Calculated properties

Crystal; Space group; Method; Result
In6Ga2Bi; C2/m; r2SCAN; "⟨V_Bader⟩(In) 26.2 Å³; ⟨V_Bader⟩(Ga) 21.6 Å³; ⟨V_Bader⟩(Bi) 32.6 Å³"
Ca2Bi10O17; Cm; r2SCAN+rVV10; "⟨V_Bader⟩(Ca) 12.4 Å³; ⟨V_Bader⟩(Bi) 22.2 Å³; ⟨V_Bader⟩(O) 15.5 Å³"
Ni3Sn5Sb; P2/m; r2SCAN; "⟨V_Bader⟩(Ni) 15.1 Å³; ⟨V_Bader⟩(Sn) 23.3 Å³; ⟨V_Bader⟩(Sb) 24.9 Å³"
Rb2HgNbBr6; R-3m; r2SCAN+rVV10; "⟨V_Bader⟩(Rb) 28.9 Å³; ⟨V_Bader⟩(Hg) 44.3 Å³; ⟨V_Bader⟩(Nb) 13.2 Å³; ⟨V_Bader⟩(Br) 37.3 Å³"